Computed values

According to transition-state theory on r2SCAN+rVV10 (no better than guessing on published processes), the initial uptake of tetrakis(dimethylamido)titanium with no inhibitor on bare Mo(110) versus amorphous SiO2 with 4.1 OH per nm² (precursor at 10 Pa) (remark: this method missed its lab check on sticking probabilities; first steps on ideal surfaces, not a film's selectivity; one patch of a glass that a learned potential made; the slab has a lower form; this approach missed its lab check on selectivity; uptake on Mo(110) may be too high; uptake on SiO2 may be too high) has a log10 of the uptake rate on Mo(110) over that on SiO2 (150 °C) of 0.0, a log10 of the uptake rate on Mo(110) over that on SiO2 (250 °C) of 0.0 and a log10 of the uptake rate on Mo(110) over that on SiO2 (350 °C) of 0.6.